When Fe3Co [C2/m] is calculated with DFT (r2SCAN), the nearest-neighbour bond length d(Fe–Co) is 2.44 Å and the d<sub>NN</sub>(Fe–Fe) is 2.44 Å.
When Y<sub>2</sub>CrCoSi<sub>2</sub>C [Cm, monoclinic] is calculated with DFT (r2SCAN), the nearest-neighbour bond length d(Cr–C) is 1.81 Å, the nearest-neighbour bond length d(Co–C) is 1.84 Å, the nearest-neighbour bond length d(Co–Si) is 2.30 Å and the nearest-neighbour bond length d(Y–C) is 2.57 Å.
We ran DFT (r2SCAN) on LaNi2SnSb [P4/nmm] and found that its nearest-neighbour bond length d(Ni–Sb) is 2.55 Å, its nearest-neighbour bond length d(Ni–Sn) is 2.58 Å and its nearest-neighbour bond length d(La–Ni) is 3.29 Å.
We ran DFT (r2SCAN) on CrThSe<sub>3</sub> [Pnma, orthorhombic] and found that its nearest-neighbour bond length d(Cr–Se) is 2.54 Å and its nearest-neighbour bond length d(Th–Se) is 2.92 Å.
When Zr<sub>3</sub>PdPt<sub>2</sub>ZnAl<sub>2</sub> [Amm2, orthorhombic] is calculated with DFT (r2SCAN), the nearest-neighbour bond length d(Pd–Al) is 2.54 Å, the nearest-neighbour bond length d(Pd–Zn) is 2.63 Å, the nearest-neighbour bond length d(Pt–Al) is 2.69 Å and the nearest-neighbour bond length d(Zr–Pt) is 2.80 Å.
When HfVCr [Imma, orthorhombic] is calculated with DFT (r2SCAN), the d<sub>NN</sub>(Cr–Cr) is 2.53 Å, the d<sub>NN</sub>(V–V) is 2.57 Å and the nearest-neighbour bond length d(Hf–V) is 2.99 Å.
When Ba<sub>3</sub>Ge<sub>2</sub>Si [Pnma, orthorhombic] is calculated with DFT (r2SCAN), the nearest-neighbour bond length d(Ge–Si) is 2.47 Å, the nearest-neighbour bond length d(Ba–Si) is 3.24 Å and the nearest-neighbour bond length d(Ba–Ge) is 3.26 Å.
We ran DFT (r2SCAN) on Ni<sub>2</sub>Ge [P-3m1, trigonal] and found that its nearest-neighbour bond length d(Ni–Ge) is 2.35 Å.